DFT results

- scandium sesquisulfide [Pnma, #62], at 300 K: r2SCAN meta-GGA third- to second-order force ratio F_3/F_2 in percent at classical thermal displacements 17, percentage contribution of four-phonon processes to the scattering of heat-carrying phonons 9, percentage of κ_lat carried by phonon coherences 23
- Ba3Y2WO9 [P-3m1], electrons: HSE06 + SOC maximum PF/τ at 300 K 24 ×10¹⁰ W/(m K² s), maximum PF/τ at 600 K 39 ×10¹⁰ W/(m K² s), maximum PF/τ at 900 K 44 ×10¹⁰ W/(m K² s)
- Ta3S2 [Aem2, #39], holes: r2SCAN + SOC (remark: The undoped crystal's own electrons and holes change the coefficient by 10 μV/K or more up to 10²⁰ per cm³ at 300 K, up to 10²⁰ at 600 K and up to 10²¹ at 900 K, and the second set's often at heavier doping and lower temperature too. Those values hang on the overlap, and on giving electrons and holes the same relaxation time. r2SCAN can close a real gap. HSE06 gives these bands no gap) thermoelectric power at 900 K and a carrier density of 1e+18 cm⁻³ 14 uV/K, thermoelectric power at 900 K and a carrier density of 1e+19 cm⁻³ 15 uV/K, thermoelectric power at 900 K and a carrier density of 1e+20 cm⁻³ 31 uV/K, thermoelectric power at 900 K and a carrier density of 1e+21 cm⁻³ 81 uV/K
- Cu9SbAs2S12 [I-42m, #121]: r2SCAN + SOC (remark: The undoped crystal's own electrons and holes change the coefficient by 10 μV/K or more up to 10²⁰ per cm³ at 300 K, up to 10²⁰ at 600 K and up to 10²¹ at 900 K, and the second set's often at heavier doping and lower temperature too. Those values hang on the overlap, and on giving electrons and holes the same relaxation time. r2SCAN can close a real gap. HSE06 gives these bands a gap of 0.62 eV) undoped Seebeck coefficient α at 300 K (scattering rate ∝ DOS) -50 uV/K, undoped Seebeck coefficient α at 600 K (scattering rate ∝ DOS) -38 uV/K, undoped Seebeck coefficient α at 900 K (scattering rate ∝ DOS) -28 uV/K
- SrYCoO4 [I4mm]: r2SCAN and r2SCAN+U largest linear electro-optic coefficient 6.32 pm/V, maximum electro-optic figure of merit n³r 93.3 pm/V, largest n³r divided by the dielectric constant along the field 7.03 pm/V
- GaGeAsSe [P3m1, #156], at 600 K: r2SCAN+rVV10 single-grain lattice thermal conductivity κ_l (a axis, 100 nm grain) 7.4 W/m-K, phonon thermal conductivity in the b direction inside one 100 nm grain 7.4 W/m-K, κ_L along c in a single 100 nm grain 0.59 W/m-K
- Rb3Ce2YTe6 [C2/m, #12], at 300 K: r2SCAN+rVV10 phonon frequency below which 50% of the heat is carried 43 1/cm, phonon frequency below which 90% of the heat is carried 81 1/cm
- SrHgSn [P63mc]: PBEsol + SOC temperature coefficient of resistivity at 300 K 0.34 % per K, resistivity ρ at T = 77 K 16 micro-ohm cm, ρ_wire (8 nm, 300 K, best of three axes) 140 micro-ohm cm, 300 K current-weighted mean free path of conduction electrons 16 nm, Drude momentum relaxation time at 300 K 25 fs, electronic contribution to the thermal conductivity at 300 K (Wiedemann–Franz law) 10 W/m-K
- B2 AuZn [Pm-3m]: r2SCAN meta-GGA average on-site force constant of Au 66 N/m, average on-site force constant of Zn 70 N/m
- pyrite-type PbO2 [Pa-3]: r2SCAN meta-GGA phonon band center 295 1/cm, Θ_D from the first moment of the phonon DOS 565 K, largest gap in the phonon spectrum 74 1/cm, zero-point energy 54.8 meV/atom, c_v at 298 K 0.256 J/g·K
- YZrO3 [C2, #5]: r2SCAN meta-GGA second-order elastic constant C46 0.8 GPa
- Y2NiCoO6 [P21/c, #14]: r2SCAN+U and HSE06 ω_LO,max 672 1/cm
- Na2CdTeS [P3m1], at 300 K: r2SCAN+rVV10 lattice thermal conductivity along the a axis 1.3 W/m-K, phonon thermal conductivity along b 1.3 W/m-K, phonon thermal conductivity parallel to c 0.82 W/m-K
- BaFe2(PO4)2 [P1, #1], at 300 K: r2SCAN+U lattice heat conductivity 3.0 W/m-K, phonon thermal conductivity of the isotopically pure crystal 3.0 W/m-K, κ_ph with boundary scattering for 100 nm grains 2.4 W/m-K, thermal diffusivity α (lattice only) 1.3 mm²/s, volumetric heat capacity at constant volume 2.32 MJ/(m³ K), anharmonic phonon line width in % of frequency (heat-capacity-weighted average) 2.4
- Hf2TiNi2Pd2As4 [Pm], holes: r2SCAN + SOC (remark: The undoped crystal's own electrons and holes change the coefficient by 10 μV/K or more up to 10²⁰ per cm³ at 300 K, up to 10²¹ at 600 K and up to 10²¹ at 900 K, and the second set's often at heavier doping and lower temperature too. Those values, of which some even have their sign reversed, hang on the overlap, and on giving electrons and holes the same relaxation time. r2SCAN can close a real gap. HSE06 gives these bands no gap) thermoelectric power at 300 K and a carrier density of 1e+18 cm⁻³ 0 uV/K, thermoelectric power at 300 K and a carrier density of 1e+19 cm⁻³ 1 uV/K, thermoelectric power at 300 K and a carrier density of 1e+20 cm⁻³ 12 uV/K, thermoelectric power at 300 K and a carrier density of 1e+21 cm⁻³ 44 uV/K
- K2Zr(IO3)6 [R-3, #148]: r2SCAN meta-GGA (remark: without LO-TO splitting) highest-frequency Γ mode without LO–TO splitting 854 1/cm